{"formula": "hexagonal perovskite Ba₅Ta₄O₁₅ (0001) on tetragonal MnF₂ (101)", "xc": "r²SCAN+rVV10 with HSE06 band edges", "valence band offset of the film with respect to the substrate [eV]": 0.88, "conduction band offset of the film with respect to the substrate [eV]": 0.41}
{"formula": "chalcopyrite MgGeAs₂ (001) on tetragonal BaZrN₂ (001)", "xc": "r²SCAN+rVV10 with HSE06 band edges", "valence band offset of the film with respect to the substrate [eV]": 1.34, "conduction band offset of the film with respect to the substrate [eV]": 0.87}
{"formula": "cubic InP (110) on tetragonal InGaAs₂ (100) [zincblende (110)], fit 3", "xc": "r²SCAN+rVV10 with HSE06 band edges", "remark": "this method missed its lab check", "valence band offset of the film with respect to the substrate [eV]": -0.53, "conduction band offset of the film with respect to the substrate [eV]": 0.29}
{"formula": "Pm-3m K3AuO(110) on Fdd2 Au2O3(010)", "xc": "r²SCAN+rVV10 with HSE06 band edges", "valence band offset of the film with respect to the substrate [eV]": 0.40, "conduction band offset of the film with respect to the substrate [eV]": -0.69}
{"formula": "tetragonal GeO₂ (110) on tetragonal ZnGeAs₂ (101)", "xc": "r²SCAN+rVV10 with HSE06 band edges", "valence band offset of the film with respect to the substrate [eV]": -3.42, "conduction band offset of the film with respect to the substrate [eV]": -0.69}
{"formula": "triclinic HfZrO₄ (101) [baddeleyite (-101)] on zinc-blende ZnTe (110)", "xc": "r²SCAN+rVV10 with HSE06 band edges", "valence band offset of the film with respect to the substrate [eV]": -2.60, "conduction band offset of the film with respect to the substrate [eV]": 0.74}
{"formula": "tetragonal CdSiAs₂ (110) on tetragonal AlGaAs₂ (112) [zincblende (110)], fit 3", "xc": "HSE06", "remark": "not checked against measurements", "valence band offset of the film with respect to the substrate [eV]": 0.08, "conduction band offset of the film with respect to the substrate [eV]": -0.22}
{"formula": "tetragonal XeIF₇ (112) on cubic InAs (110)", "xc": "r²SCAN+rVV10 with HSE06 band edges", "valence band offset of the film with respect to the substrate [eV]": -2.90, "conduction band offset of the film with respect to the substrate [eV]": 1.50}
{"formula": "P21/m TiS3(001) on Fm-3m HfO2(110)", "xc": "r²SCAN+rVV10 with HSE06 band edges", "valence band offset of the film with respect to the substrate [eV]": 0.02, "conduction band offset of the film with respect to the substrate [eV]": -4.33}
{"formula": "tetragonal ZrO₂ (001) on tetragonal PbTiO₃ (100)", "xc": "r²SCAN+rVV10 with HSE06 band edges", "valence band offset of the film with respect to the substrate [eV]": -1.94, "conduction band offset of the film with respect to the substrate [eV]": 0.89}
{"formula": "orthorhombic InGaN₂ (100) [wurtzite (11-20)] on α-NdB₃O₆ (10-1)", "xc": "r²SCAN+rVV10 with HSE06 band edges", "remark": "4f levels left out", "valence band offset of the film with respect to the substrate [eV]": 1.24, "conduction band offset of the film with respect to the substrate [eV]": -4.61}
{"formula": "rhombohedral NiCl₂ (0001) on monoclinic MnPS₃ (001)", "xc": "r²SCAN+rVV10 with HSE06 band edges", "valence band offset of the film with respect to the substrate [eV]": -1.49, "conduction band offset of the film with respect to the substrate [eV]": -0.24}